First-principles data

| Crystal | Space group | Method | net spin moment [μ_B/atom] |
|---|---|---|---|
| hollandite TiO2 | I4/m | HSE06 | 0.00 |
| CrO25Si11 | P2 | r2SCAN | 0.00 |
| HgIr2Se4 (mercury iridium selenide) | Fd-3m | r2SCAN | 0.00 |
| cubic perovskite MnO3Sr | - | HSE06 | 0.00 |
| In2Te5 (indium telluride) | C2/m | r2SCAN+rVV10 | 0.00 |
| Zn5OS4 | Cmc21 | r2SCAN | 0.00 |
| Sc-Ru-Sn compound Sc4Ru3Sn | P4/mmm | PBEsol | 0.00 |
| Lu-Zr-Bi compound Lu3Zr2Bi3 | P63/mcm | r2SCAN+rVV10 | 0.00 |
| Ba2Ti9Sb9 (barium titanium antimonide) | Cm | r2SCAN+rVV10 | 0.00 |
| Ba12F19H5 | P-42m | HSE06 | 0.00 |
| Sr2Cu3NbO6 (strontium copper niobium oxide) | P63/mcm | r2SCAN | 0.00 |
| Ba3Mg4Ge4 (barium magnesium germanide) | Immm | r2SCANh | 0.00 |